Calculated properties

[ωB97X-D3(BJ)] transition state of the gas-phase oxidative addition Ru(chd)(CO)2 + H2S → RuH(chd)(SH)(CO)2, singlet path; chd: 1,3-cyclohexadiene: breaking sulfur–hydrogen bond distance = 1.81 Å, Mayer bond order of the breaking S–H bond = 0.32, forming Ru–S bond length = 2.45 Å, MBO(Ru···S) for the bond being formed = 0.74, forming Ru–H bond length = 1.62 Å, MBO(Ru···H) for the bond being formed = 0.57